First-principles data

monoclinic ordered Hf<sub>0.5</sub>Zr<sub>0.5</sub>Ta<sub>0.5</sub>Nb<sub>0.5</sub>Sn (space group C2, no. 5)
functional: r²SCAN
bulk modulus B: 137 GPa

tetragonal W<sub>2</sub>IrRh<sub>3</sub>Al<sub>2</sub> (space group I4mm, no. 107)
functional: PET-MAD-S 1.6 (machine-learned potential)
bulk modulus B: 218 GPa

monoclinic Mg<sub>2</sub>SnGe<sub>2</sub>O<sub>8</sub> (space group C2/m, no. 12)
functional: MACE-MPA-0+D3(BJ) (machine-learned potential)
bulk modulus B: 145 GPa

trigonal KIrS<sub>2</sub> (space group P-3m1, no. 164)
functional: PET-MAD-S 1.6 (machine-learned potential)
bulk modulus B: 69 GPa